DFT results

We ran vdW-DF2 on MoV2S4Se2 [P-3m1] (remark: doubtful) and found that its V/N is 21.1 A^3/atom.
When In2Al2NP3 [C2] is calculated with GGA-PBEsol, the theoretical band-gap energy is 0.54 eV.
When MgHfIrGa [F-43m] is calculated with TM, the CBM effective mass is 1.45 mₑ.
We ran DFT-LDA on AgCd2GaS4 [Pmn2_1] (remark: doubtful: it includes the strain energy of another functional's geometry) and found that its E_f is -0.61 eV/atom.
We ran vdW-DF2 on ScLaNi4 [F-43m] and found that its V/N is 16.6 A^3/atom.
We ran HISS on YCd2SbO6 [R3] and found that its theoretical band-gap energy is 4.62 eV.
We ran r2SCAN+rVV10 on SnO [Pmn21] (-1% biaxial strain in the (001) plane) and found that its strain perpendicular to the (001) plane is 1.672 %.
When Sn3SiGe4 [R3m] is calculated with r²SCAN, the wavenumber of the lowest-lying optical phonon at the Brillouin zone centre (negative if imaginary) is 35.37 cm-1.
We ran HSE on CsRbGe2F6 [Pm] (remark: without LO-TO splitting) and found that its highest Γ-point phonon frequency is 563 cm-1.
When K2SnHfSe4 [P2/m] (+2.25% shear deformation between [100] and [010]) is calculated with PET-MAD-S 1.6 (machine-learned potential), the wavenumber of the lowest-lying optical phonon at the Brillouin zone centre (negative if imaginary) is 57.13 cm-1.
We ran DFT-LDA on Cd3Hg2Se5 [I-4m2] (-1% axial strain in the [100] direction) and found that its strain energy is 0.389 meV per atom and its applied uniaxial stress (σ > 0 for tension) is -0.451 GPa.
When Mg2CdHgTe4 [Pm] is calculated with HSE, the V/N is 35.1 A^3/atom.
We ran rVV10 on ZrSn2Se4Te2 [P3m1] and found that its wavenumber of the lowest-lying optical phonon at the Brillouin zone centre (negative if imaginary) is 15.21 cm-1.
We ran GGA-PBEsol on Mg8Ir2MnCu [P422] (remark: not the ground state) and found that its formation energy referenced to the I422 phases of Mg4IrCu and Mg4IrMn is -0.598 meV per atom and its ν (Hill average) is 0.322.
When In4SiGeS2Te4 [Amm2] is calculated with r2SCAN-L, the DOS near E_F (about ±0.4 eV) is 0.404 states/eV per atom.
When In4P3Sb [I-42m] is calculated with GGA-PBEsol, the V/N is 27.4 A^3/atom.
We ran SevenNet-0 (machine-learned potential) on Ca2CdO3 [Immm] and found that its Hill-averaged shear modulus G_H is 58.20 GPa, its E_VRH is 148.5 GPa, its ν (Hill average) is 0.276, its longitudinal sound speed in the polycrystalline material is 6.276 km/s, its transverse acoustic velocity v_T in polycrystalline form is 3.493 km/s and its Θ_D (elastic) is 481.0 K.
We ran PET-MAD-S 1.6 (machine-learned potential) on Ti8PbGe3 [Imm2] (under 2.5 GPa pressure) and found that its V/N is 16.2 A^3/atom.
When VPd2Zn [P4/mmm] (same cell size and shape as VNi2Zn) is calculated with HSE (remark: without LO-TO splitting), the highest Γ-point phonon frequency is 367 cm-1.
We ran GGA-PBEsol on ZrTiNi2Ge4 [P4mm] (under 10 GPa pressure) and found that its theoretical band-gap energy is 0.00 eV.
When In2SnTeO8 [Cmmm] (at 6 GPa) is calculated with rev-vdW-DF2, the V/N is 12.3 A^3/atom.
When tellurium disulfide [Fdd2] is calculated with GGA-PBEsol, the static dielectric constant ε_0 is 29.6.
When HfS2Br2 [P-1] is calculated with DFT-LDA, the hole eff. mass (directional harmonic avg.) is 1.715 mₑ.
We ran PET-MAD-S 1.6 (machine-learned potential) on ScAgCuIn [F-43m] and found that its V/N is 17.7 A^3/atom.
When Ba2OsBiO6 [R-3] (under 6 GPa pressure) is calculated with HSE (remark: not the ground state), the volume change is -3.831 %.
When LiSrSb [P-6m2] is calculated with GGA-PBEsol, the incompressibility is 34 GPa.
We ran WC on B1 beryllium telluride (remark: doubtful: it includes the strain energy of another functional's geometry) and found that its relative energy vs. the sphalerite-type polymorph is 395.6 meV per atom.
When LaBrI2 [P21/m] is calculated with GGA-PBEsol (remark: without LO-TO splitting), the highest Γ-point phonon frequency is 138 cm-1.
When SrLaAu2P2 [P-3m1] (-3.6% [11-20] uniaxial strain, lateral dimensions fixed) is calculated with optB88-vdW, the DOS near E_F (about ±0.2 eV) is 0.363 states/eV per atom.
When In2Al2As3Sb [R3m] is calculated with optB86b-vdW (remark: doubtful: it includes the strain energy of another functional's geometry), the E_f is -0.23 eV/atom.
We ran DFT-LDA on anatase-type tin dioxide and found that its theoretical lowest direct bandgap is 2.037 eV. In experiments on SnO2 (P42/mnm), the band gap is 3.6 eV (bulk).
We ran HSEsol on Sr2IrRuFe2Si4 [C222] (remark: doubtful) and found that its V/N is 17.1 A^3/atom.